Computed values

MnIn17Al18P36 in Pm | r2SCANh (remark: the magnetic order is undecided) | net magnetic moment μ 0.06 μB per atom